{"compound": "amorphous Al2O3 surface with an OH density of 7.2 nm⁻²", "system": "reaction O-[C4H11Si]* + MoO2Cl2 → O-MoOCl2(O[C4H11Si])* at a full inhibitor layer of butylsilane (bound by SiH3(nBu) + H* → SiC4H11* + H2; 2.7 per nm²), less one molecule per cell,, A = 1.11 nm² per cell", "method": "optB88-vdW//r²SCAN+rVV10", "remark": "not checked against measurements; one patch of a glass that a learned potential made; the slab has a lower form", "reaction energy (from the separated reactants to the adsorbed products) [eV]": -1.12}
{"compound": "amorphous HfO2 surface with an OH density of 6.7 nm⁻²", "system": "reaction O-H* + Hf(OiPr)4 → O-Hf(OiPr)3* + iPrOH (Hf(OiPr)4 = tetraisopropoxohafnium) at a full inhibitor layer of (dimethylamino)trimethylsilane (bound by SiMe3(NMe2) + H* → SiC3H9* + C2H7N; 2.5 per nm²), less one molecule per cell,, in-plane cell area 1.19 nm², pressure of the gas 10 Pa", "method": "transition-state theory on HSE06-D3(BJ)//r²SCAN+rVV10", "remark": "not checked against measurements; one patch of a glass that a learned potential made; with estimated vibrations", "log10 of the rate constant of the reaction from the adsorbed state in s⁻¹ (250 °C)": 8.4}
{"compound": "bare Pt(111)", "system": "reaction Ru(acac)3 → C15H20O6Ru* + H* (by C-H scission; Ru(acac)3 = tris(acetylacetonato)ruthenium), 1.67 nm² cell, gas at 10 Pa", "method": "transition-state theory on optB88-vdW//r²SCAN+rVV10", "remark": "r2SCAN+rVV10 missed its lab check on sticking probabilities", "log10 of the reverse rate constant in s⁻¹ (250 °C)": -0.2}
{"compound": "clean (0001) surface of ruthenium", "system": "reaction [C6H6N]* + Hf(MeCp)2Me2 → Me* + [C6H6N]Hf(MeCp)2Me* (Hf(MeCp)2Me2 = dimethylbis(methylcyclopentadienyl)hafnium) at a full inhibitor layer of aniline (bound by aniline → C6H6N* + ½ H2; 1.9 per nm²), in-plane cell area 1.57 nm², pressure of the gas 10 Pa", "method": "transition-state theory on rev-vdW-DF2//r²SCAN+rVV10", "remark": "not checked against measurements; an unconfirmed saddle; the product can fall back, so it assumes a further step that takes 1 s; with estimated vibrations", "log10 of the net rate per site in s⁻¹, ignoring competing reactions (150 °C)": 2.6, "log10 of the net rate per site in s⁻¹, ignoring competing reactions (250 °C)": -0.8, "log10 of the net rate per site in s⁻¹, ignoring competing reactions (350 °C)": -3.0}
{"compound": "a-Si3N4 with 4.3 NH2/nm² and 4.3 NH/nm²", "system": "reaction Ru(tmm)(CO)3 → Ru(tmm)(CO)2* + CO (Ru(tmm)(CO)3 = tricarbonyl(trimethylenemethane)ruthenium) at a full inhibitor layer of phenol (bound by phenol → C6H5O* + H*; 1.7 per nm²), less one molecule per cell,, A = 1.16 nm² per cell", "method": "optB88-vdW//r²SCAN+rVV10", "remark": "not checked against measurements; its edge-sharing tetrahedra may be unusually reactive; one patch of a glass that a learned potential made; the slab has a lower form", "reaction energy (from the separated reactants to the adsorbed products) [eV]": -0.04, "reaction energy (from the separated reactants to the separated products) [eV]": 0.26}
{"compound": "a-MoO3 surface (4.1 OH nm⁻²) representing the native oxide of molybdenum", "system": "reaction Ru(EtCp)2 → C14H17Ru* + H* (by C-H scission; Ru(EtCp)2 = bis(ethylcyclopentadienyl)ruthenium) at a full inhibitor layer of pyridine (bound by pyridine → C5H4N* + H*; 2.0 per nm²), A = 1.46 nm² per cell", "method": "HSE06-D3(BJ)//r²SCAN+rVV10", "remark": "not checked against measurements; a structure isn't fully relaxed; its electronic state is in doubt; one patch of a glass that a learned potential made", "reaction energy (from the separated reactants to the adsorbed products) [eV]": 0.62}
{"compound": "bare Cu(111)", "system": "HfCl4 adsorbed on a full inhibitor layer of butylsilane (bound by SiH3(nBu) → SiC4H11* + ½ H2; 6.1 per nm²), 1.48 nm² cell", "method": "r²SCAN+rVV10", "remark": "not checked against measurements", "molecular adsorption energy (negative if bound) [eV]": -0.30}
{"compound": "clean (110) surface of molybdenum", "system": "full inhibitor layer of (dimethylamino)dimethyl(3,3,3-trifluoropropyl)silane (bound by SiMe2(C2H4CF3)(NMe2) → SiC7H15NF3* + ½ H2), in-plane cell area 1.54 nm², areal density of 2.0 molecules/nm²", "method": "r²SCAN+rVV10", "remark": "this method missed its lab check on layers' densities and losses", "mean reaction energy per molecule [eV]": -1.48}